Simulation summary

HSE06 run on monoclinic Rh3GeBi2 in Cm, monoclinic finished: mean density of states in a window of roughly ±0.4 eV centred on E_F = 0.405 states/eV per atom
LDA run on tetragonal Y2Pt2Pd4B in I4/mmm, tetragonal, Ti-on-Y substitution (TiY), 25% Ti-doped finished: mean density of states in a window of roughly ±0.4 eV centred on E_F = 0.636 states/eV per atom, spin polarization ratio near the Fermi energy = 18.97 %, net spin magnetisation per cell = 0.896 μB, largest local magnetic moment (spin contribution) = 0.502 μB
HSE12s run on hexagonal TaMnGe in P-62m, hexagonal, (10-10)-oriented surface, d_slab = 11.1 Å (remark: doubtful: it includes the strain energy of another functional's geometry) finished: surface energy per unit area = 2.53 J m⁻²
N12 run on orthorhombic ordered Cs0.6Li0.4Br in Imm2, orthorhombic finished: calculated largest energy gap near the Fermi level = 4.277 eV, calculated energy of the lowest unoccupied state relative to the highest occupied state = 4.277 eV
r2SCAN run on monoclinic SrZnC2N4 in P21/m, monoclinic, neutral antisite C on the Zn sublattice (CZn), vs. pure elements, 32 atoms/cell finished: E_f = 3.67 eV
r2SCAN+SOC run on tetragonal HfZrPd12In2 in I4/mmm, tetragonal (remark: doubtful: it includes the strain energy of another functional's geometry) finished: mixing enthalpy with respect to P4/mmm HfPd6In and P4/mmm ZrPd6In = -0.122 meV/atom
r2SCAN run on orthorhombic Ag2GeSbS4 in Pmn21, orthorhombic, Te-on-Sb substitution (TeSb), sublattice concentration 1/4 (remark: doubtful: the k-mesh, or the interpolation on it, may be too coarse) finished: cell parameter a = 9.848 Å, cell length b = 6.140 Å, lattice parameter c = 5.950 Å, average distance from the dopant site to its 4 nearest neighbors = 2.599 Å, relative change in mean atomic volume = -0.372 %
B3PW91 run on α-quartz SiO2, Ir-on-Si substitution (IrSi), sublattice concentration 1/9 finished: calculated largest energy gap near the Fermi level = 2.615 eV, calculated energy of the lowest unoccupied state relative to the highest occupied state = 2.615 eV, net spin magnetisation per cell = 1 μB, largest local magnetic moment (spin contribution) = 0.633 μB; vs experiment: undoped SiO2 (quartz, P3121): band gap = 9.0 eV (approximate)
MACE-MPA-0 (machine-learned potential) run on cubic antiperovskite Ca3GeO in Pm-3m, S substituting for O, 1 in 8 finished: substitution energy = 3.94 eV
SCAN run on CoWP2 in P63/mmc finished: mean density of states in a window of roughly ±0.4 eV centred on E_F = 0.389 states/eV per atom
SOGGA run on hexagonal CsScS2 in P63/mmc, hexagonal, (11-20)-oriented surface, d_slab = 9.6 Å finished: valence band maximum below the vacuum level = 3.75 eV
r2SCAN run on CoIn2 in Fddd, (100) surface, 3.9 Å film (remark: doubtful) finished: spin polarization ratio near the Fermi energy = 16.78 %
PET-OMat-S (machine-learned potential) run on rhombohedral MnFe3Ni in R3m, rhombohedral, (11-20)-oriented surface, d_slab = 7.3 Å finished: surface energy per unit area = 2.50 J m⁻²
GW (G₀W₀@r2SCAN) run on Na2LiRhH6 in Fm-3m finished: calculated band gap = 4.86 eV
r2SCAN+rVV10 run on tetragonal SrCaAl4Po8 in P422, tetragonal finished: effective mass of electrons = 0.23 m0
r2SCAN+D3(BJ) run on α-As2Te3 in C2/m, Nb substituting for As (3-fold site), 1 in 12 (remark: doubtful: the moment doesn't fit the electron count, so bands are partly filled on this k-mesh) finished: net spin magnetisation per cell = 0.758 μB, largest local magnetic moment (spin contribution) = 0.631 μB